Computed values

At the r2SCAN+rVV10 level, a surface Mo atom (bonded to 10 Mo, and to Zn of the adsorbate; level with the adsorbate-free surface's top heavy atom; one of 3 alike) beside the adsorbed product of the step ZnEt2 → ZnEt* + Et* on Mo(110) (clean surface) (coverage 0.89 × 10¹⁴ cm⁻²) (remark: the product may have lower forms) shows a minimum bond distance r_min(Mo–Mo) of 2.63 Å, a max. Mo-Mo bond distance of 3.16 Å and a Mo–Zn(ads) bond length of 2.72 Å.